First-principles data

Compound; Symmetry; Theory; Polycrystalline transverse sound velocity [km s⁻¹]; Debye temperature Θ_D from the average sound velocity [K]
VCr2C2; Cmc21; PET-OMat-S (machine-learned potential); 4.654; 736.6
Pt4NiPd5Cu2; I4/mmm; EAM (force field); 2.025; 281.8
Ta7VCr2Rh2; Cm; PET-OMat-S (machine-learned potential); 2.273; 301.0
ScTiCo4Ga6; Amm2; DFT-PBEsol; 2.357; 328.4